Simulation summary

With r2SCAN+D3(BJ), we obtain for kawazulite (Bi₂Te₂Se) (under uniaxial strain of -1.5% in the [11̄00] direction) a calculated minimum vertical band gap of 0.587 eV. As measured, unstrained Bi2Te2Se (R-3m) has a band gap of 0.3 eV.